crystal  system  theory  remark  nuclear quadrupole coupling constant C_Q of ¹⁷O [MHz]
amorphous InGaZnO4 quenched at 270 K/ps  O atom (bonded to 1 In and 2 Ga; 3.35 Å from the defect) at an O vacancy (charge +2; the missing O was bonded to 1 In and 3 Zn; nearest metals Zn at 1.9 Å, Zn at 2.1 Å, In at 2.6 Å, Zn at 2.9 Å and Ga at 3.3 Å)  LAK on r2SCAN geometries  such values missed their lab check; a learned potential made the glass; includes a lasting rearrangement of the glass  4.54